Computed values

Compound & System & Theory & Remark & Infrared (IR) absorption intensity lost per simulation cell, as for one line of the same height [km/mol] \\
\hline
α-quartz SiO2(10-10) with 7.6 vicinal silanols per nm² & loss peak (mostly the O-H stretch of weakly hydrogen-bonded OH bonded to Si) in the infrared difference spectrum (after less before, reacting groups only, field normal to the surface, 20 cm-1 line width) of the step O-H* + SiMe3(NMe2) → O-SiMe3* + HNMe2, 1.3 nm² cell & r²SCAN+rVV10 & not checked against measurements; the product may have lower forms & 8.9 \\